First-principles data

crystal  symmetry  lab value  functional  C33 [GPa]  C44 [GPa]  C66 [GPa]
tetraberyllium boride (Be4B)  P4/nmm, no. 129  -  revPBE+D3  360  205  122
sodium (Na)  Im-3m, no. 229  C44 = 4.19 GPa (cubic, single crystal, 299 K)  LDA  10.3  7.1  7.1
NaCl-type yttrium antimonide  -  -  PBEsol  164  23.4  23.4
orthorhombic perovskite samarium scandate  -  -  PBEsol  291  84.4  104
Mg10Si3O18H4  Pnn2, no. 34  -  HSE06+D3  307  98.9  99.4
Cr2GeC MAX phase  P63/mmc  -  vdW-DF3-opt2  346  100  78.8
hauerite (manganese disulfide)  -  -  rev-vdW-DF2  357  79.3  79.3
cubic sodium sulfide  -  C44 = 21.3 GPa (antifluorite)  PBEsol  55.4  17.7  17.7
zinc-blende ZnSe  -  C44 = 40.7 GPa (cubic, single crystal, 298 K)  HSE06+D3  92.9  41.8  41.8
chalcopyrite ZnSnAs2  I-42d  -  r2SCAN+rVV10  97.6  47.1  47.2
tetragonal dimolybdenum nitride  -  -  r2SCAN+D4  432  48.7  165
delta′-LiAl3  Pm-3m  -  r2SCAN+D3  153  49.2  49.2